Task: estimate the rev-vdW-DF2 result for the reaction RuCl4* + Si* → RuCl3* + SiCl* on Ru/Si-terminated CsCl-type RuSi(110) (remark: the barrier may be too low, as DFT didn't follow the whole path).
Answer: dTS(Ru-Cl), breaking bond 2.41 Å, length of the forming Cl-Si bond in the transition state 2.29 Å, abs(ν_imag) at the TS, rigid slab 43 cm-1, net Bader charge of the adsorbate at the transition state -0.91 e and ZPE(TS) − ZPE(reactant state) -0.01 eV

Q: What does rev-vdW-DF2 give for the reaction RuCl* → Ru* + Cl* on Al-terminated RuAl(100) precovered with 5.6 CH3 per nm² (1.07 nm² cell)?
A: The dTS(Ru-Cl), breaking bond is 3.11 Å, the abs(ν_imag) at the TS, rigid slab is 46 cm-1, the net Bader charge of the adsorbate at the transition state is -1.77 e and the ZPE(TS) − ZPE(reactant state) is -0.01 eV.

Q: What does rev-vdW-DF2 give for the Langmuir–Hinshelwood step RuCl4* + AlH3* → AlH3Cl* + RuCl3* on Ru(0001) (remark: the saddle is only one stage's, and another may be higher; DFT didn't follow the whole path)?
A: The dTS(Ru-Cl), breaking bond is 2.40 Å, the length of the forming Cl-Al bond in the transition state is 3.33 Å, the abs(ν_imag) at the TS, rigid slab is 13 cm-1, the net Bader charge of the adsorbate at the transition state is -0.65 e and the ZPE(TS) − ZPE(reactant state) is -0.01 eV.